compound & system & functional & remark & shortest bond from adsorbate N to surface La [Å] & largest change in F-N bond length on adsorption [Å] \\
\hline
NF$_3$ on the hydroxylated (0001) surface of hexagonal La$_2$O$_3$ carrying 10.0 OH groups per nm² & non-dissociative adsorption, θ = 0.83 nm⁻² & r2SCAN+rVV10 & one of several forms of this termination; the surface is metastable, as it has a lower form; at best metastable, as a reacted form is lower in r2SCAN+rVV10 & 3.21 & 0.004 \\